DFT results

Q: What does r²SCAN, with a core hole give for rhombohedral Al4CdAs4Se (R3m) (element: Al)?
A: The mean Al 2p3/2 core-level binding energy from core-hole calculations is 72.72 eV and the largest Al 2p3/2 core-level shift between any two sites is 0.54 eV.